According to PET-OMat-S (machine-learned potential), Al8RuCo3Ta2Ti2 (space group Fmm2) has an arithmetic mean of the Voigt and Reuss shear moduli of 69.27 GPa, a Young's modulus E in the Hill approximation of 175.4 GPa, a frequency of the highest optical mode at Γ in the computed cell of 367.9 1/cm, an alloy formation enthalpy from the P4mm parent compounds TiTaCo2Al4 and TiTaRu2Al4 of 1.233 meV per atom, a polycrystalline Poisson's ratio ν (Hill average) of 0.266 and a polycrystalline P-wave velocity of 5.739 km s⁻¹.

According to MACE-MPA-0 (machine-learned potential), MnIrCoSi (space group Imm2) has an arithmetic mean of the Voigt and Reuss shear moduli of 68.95 GPa, a Young's modulus E in the Hill approximation of 187.8 GPa, a polycrystalline Poisson's ratio ν (Hill average) of 0.362, a polycrystalline P-wave velocity of 5.362 km s⁻¹, a polycrystalline shear wave velocity of 2.492 km s⁻¹ and a θD^el of 360.1 K.

According to PBEsol, MgCs2Cl4 (space group I4/mmm) has an arithmetic mean of the Voigt and Reuss shear moduli of 9.47 GPa, a Young's modulus E in the Hill approximation of 24.69 GPa, an elastic stiffness constant C11 of 40.48 GPa, an elastic stiffness constant C12 of 11.87 GPa, an elastic stiffness constant C13 of 11.33 GPa and an elastic stiffness constant C33 of 38.18 GPa.

At the PBEsol level, CuScS2 (space group P3m1) shows an arithmetic mean of the Voigt and Reuss shear moduli of 40.91 GPa, a Young's modulus E in the Hill approximation of 107.6 GPa, an elastic stiffness constant C11 of 163.2 GPa, an elastic stiffness constant C12 of 65.31 GPa, an elastic stiffness constant C13 of 61.53 GPa and an elastic stiffness constant C33 of 167.2 GPa.

According to SevenNet-0 (machine-learned potential), VHfTa8B12 (space group C2/m) has an arithmetic mean of the Voigt and Reuss shear moduli of 89.89 GPa, a Young's modulus E in the Hill approximation of 243.0 GPa, a frequency of the highest optical mode at Γ in the computed cell of 664.0 1/cm, an alloy formation enthalpy from the Cmmm parent compounds Ta4VB6 and Ta4HfB6 of 17.89 meV per atom, a polycrystalline Poisson's ratio ν (Hill average) of 0.352 and a polycrystalline P-wave velocity of 5.579 km s⁻¹.

At the SevenNet-0+D3(BJ) (machine-learned potential) level, YCuSTe (space group P21/c) shows an arithmetic mean of the Voigt and Reuss shear moduli of 25.34 GPa, a Young's modulus E in the Hill approximation of 68.35 GPa, a polycrystalline Poisson's ratio ν (Hill average) of 0.348, a polycrystalline P-wave velocity of 4.190 km s⁻¹, a polycrystalline shear wave velocity of 2.020 km s⁻¹ and a θD^el of 245.6 K.

According to MACE-MPA-0 (machine-learned potential), lanthanum dititanate (space group C2/m) has an arithmetic mean of the Voigt and Reuss shear moduli of 25.92 GPa, a Young's modulus E in the Hill approximation of 71.31 GPa, a polycrystalline Poisson's ratio ν (Hill average) of 0.376, a polycrystalline P-wave velocity of 5.486 km s⁻¹, a polycrystalline shear wave velocity of 2.447 km s⁻¹ and a θD^el of 320.1 K.

According to PET-OMAD-S (machine-learned potential), Pb2GeSe4 (space group Ama2) has an arithmetic mean of the Voigt and Reuss shear moduli of 9.94 GPa, a Young's modulus E in the Hill approximation of 26.75 GPa, a frequency of the highest optical mode at Γ in the computed cell of 266.3 1/cm, a polycrystalline Poisson's ratio ν (Hill average) of 0.345, a polycrystalline P-wave velocity of 2.449 km s⁻¹ and a polycrystalline shear wave velocity of 1.191 km s⁻¹.

According to PET-OMat-S (machine-learned potential), Ni9GeSb2 (space group P4/mmm) has an arithmetic mean of the Voigt and Reuss shear moduli of 71.29 GPa, a Young's modulus E in the Hill approximation of 188.3 GPa, an elastic stiffness constant C11 of 251.9 GPa, an elastic stiffness constant C12 of 134.9 GPa, an elastic stiffness constant C13 of 137.1 GPa and an elastic stiffness constant C33 of 249.7 GPa.

At the MACE-MPA-0+D3(BJ) (machine-learned potential) level, InGeS3 (space group C2/m) shows an arithmetic mean of the Voigt and Reuss shear moduli of 15.66 GPa, a Young's modulus E in the Hill approximation of 40.66 GPa and a polycrystalline Poisson's ratio ν (Hill average) of 0.299.

At the r2SCAN level, KNaCa2Br6 (space group R3) shows an arithmetic mean of the Voigt and Reuss shear moduli of 8.88 GPa, a Young's modulus E in the Hill approximation of 23.56 GPa, an elastic stiffness constant C11 of 34.14 GPa, an elastic stiffness constant C12 of 18.05 GPa, an elastic stiffness constant C13 of 17.60 GPa and an elastic stiffness constant C33 of 30.41 GPa.

According to PET-MAD-S 1.6 (machine-learned potential), CsRbCaCl4 (space group I4mm) has an arithmetic mean of the Voigt and Reuss shear moduli of 8.97 GPa, a Young's modulus E in the Hill approximation of 23.31 GPa, an elastic stiffness constant C11 of 46.36 GPa, an elastic stiffness constant C12 of 5.67 GPa, an elastic stiffness constant C13 of 8.66 GPa and an elastic stiffness constant C33 of 36.53 GPa.

According to PET-MAD-S 1.6 (machine-learned potential), NbTi2Zr3N6 (space group P3m1) has an arithmetic mean of the Voigt and Reuss shear moduli of 129.8 GPa, a Young's modulus E in the Hill approximation of 327.8 GPa, an elastic stiffness constant C11 of 382.1 GPa, an elastic stiffness constant C12 of 124.8 GPa, an elastic stiffness constant C13 of 173.9 GPa and an elastic stiffness constant C33 of 368.0 GPa.

At the SevenNet-l3i5 (machine-learned potential) level, In3ZnPt4Mg4 (space group P-43m) shows an arithmetic mean of the Voigt and Reuss shear moduli of 9.72 GPa, a Young's modulus E in the Hill approximation of 28.01 GPa, a frequency of the highest optical mode at Γ in the computed cell of 201.2 1/cm, an alloy formation enthalpy from the F-43m parent compounds MgPtIn and MgPtZn of 7.697 meV per atom, a polycrystalline Poisson's ratio ν (Hill average) of 0.441 and a polycrystalline P-wave velocity of 3.297 km s⁻¹.

According to SOGGA, RhNaS2 (space group P-3m1) has an arithmetic mean of the Voigt and Reuss shear moduli of 37.85 GPa, a Young's modulus E in the Hill approximation of 97.32 GPa, an elastic stiffness constant C11 of 155.2 GPa, an elastic stiffness constant C12 of 60.00 GPa, an elastic stiffness constant C13 of 43.51 GPa and an elastic stiffness constant C33 of 98.42 GPa.

At the GAM level, half-Heusler RhZrSb shows an arithmetic mean of the Voigt and Reuss shear moduli of 63.57 GPa, a Young's modulus E in the Hill approximation of 163.1 GPa, an elastic stiffness constant C11 of 196.9 GPa, an elastic stiffness constant C12 of 89.12 GPa, an elastic stiffness constant C44 of 70.97 GPa and a polycrystalline Poisson's ratio ν (Hill average) of 0.283.